Simulation summary

With DFT (PBEsol), we obtain for Ba2SnPbZr4O12 (No. 38) (remark: doubtful: the cell and its end members may not have kept one structure) an energy of mixing from BaPbZr2O6 and BaSnZr2O6 in the Pmm2 structure of -4.119 meV/atom.